Simulation summary

- Cu2GaAlO4 in P-3m1, No. 164: r2SCAN, without spin-orbit coupling, over all directions me* 0.59 m_e